Simulation summary

PBE gives B2 RuAl in Pm-3m (-2.4% biaxial strain in the (001) plane) a near-Fermi-level density of states (DOS, window half-width ≈ 0.2 eV) of 0.769 states/eV per atom, an average electron speed at the Fermi level of 5.638 10⁵ m/s, a strain-induced change in total energy of 17.01 meV atom⁻¹ and a ⟨σ∥⟩ (tension positive) of -8.605 GPa.

PBE+D3(BJ) gives LiVNBr in P-6m2, no. 187 (pressure: 2 GPa) a near-Fermi-level density of states (DOS, window half-width ≈ 0.2 eV) of 0.430 states/eV per atom, a spin polarisation near the Fermi level of -6.01 % and a largest single-site spin moment (m_max) of 0.793 μB.

LDA gives GeScInSe4 in I-4m2, no. 119 (+3% biaxial strain parallel to (001)) a near-Fermi-level density of states (DOS, window half-width ≈ 0.2 eV) of 0.230 states/eV per atom.

revTPSS predicts that GaAlNSb in R3m (remark: doubtful) has a near-Fermi-level density of states (DOS, window half-width ≈ 0.2 eV) of 0.340 states/eV per atom.